rVV10 predicts that Cu₂SnSiO₆ (space group Pmm2) (remark: not the ground state) has an incompressibility of 58 GPa.

HISS predicts that Pb₂CaBiBr₂Cl (space group P4/mmm) has an incompressibility of 33 GPa.

MACE-MPA-0 (machine-learned potential) gives Cu₂CdSiS₂TeSe (space group P1) an incompressibility of 57 GPa.

PBEsol gives AuZn₄ (space group I4/mmm) an incompressibility of 105 GPa.

PET-OMat-S (machine-learned potential) gives GaAl₂N₂P (space group I4̄m2) an incompressibility of 132 GPa.

PBEsol gives BAl₃P₂As₂ (space group Pmm2) an incompressibility of 90 GPa.

PET-MAD-S 1.6+D3(BJ) (machine-learned potential) gives FrLuTe₂ (space group P6₃/mmc) an incompressibility of 30 GPa.

BEEF-vdW predicts that MgTiPd₂ (space group Fm3̄m) has an incompressibility of 117 GPa.

SevenNet-0 (machine-learned potential) gives PdPt₅Sn₂ (space group I4/mmm) an incompressibility of 178 GPa.

HSE06 predicts that LaAl₂C₂ (space group P3̄m1) has an incompressibility of 146 GPa.

PET-OMat-S (machine-learned potential) predicts that Mo2NbRu2Cu (space group P4mm) has an incompressibility of 210 GPa.

PBEsol predicts that LaPd2Sn (space group R-3m) has an incompressibility of 84 GPa.

HSE06 predicts that V₂Ru₃Zn (space group P4/mmm) has an incompressibility of 243 GPa.

PET-OMAD-S (machine-learned potential) predicts that ordered W₀.₅Mo₀.₅Rh (space group I4/mmm) has an incompressibility of 266 GPa.

LDA predicts that GaAl₂PAs₂ (space group I4̄m2) has an incompressibility of 81 GPa.

PBEsol gives La₃YO (space group Pm3̄m) an incompressibility of 58 GPa.

MACE-MPA-0 (machine-learned potential) gives Hf₄GaSi (space group I422) an incompressibility of 138 GPa.

HISS gives FeGaGe (space group F-43m) an incompressibility of 133 GPa.

PBEsol gives Sr2PtO4 (space group Cmmm) an incompressibility of 98 GPa.

PET-OMat-S (machine-learned potential) predicts that Al₂BN₂P (space group Imm2) has an incompressibility of 171 GPa.

HSE06 predicts that SrCaCd₂Sn₂ (space group P3m1) has an incompressibility of 43 GPa.

MACE-MPA-0+D3(BJ) (machine-learned potential) gives barium antimonate (BaSb₂O₆) (space group C2/m) an incompressibility of 77 GPa.

PBEsol gives Cd₂Hg₂ZnTe₅ (space group R3m) an incompressibility of 43 GPa.

HSE06 gives ZrTa (space group P4/nmm) an incompressibility of 124 GPa.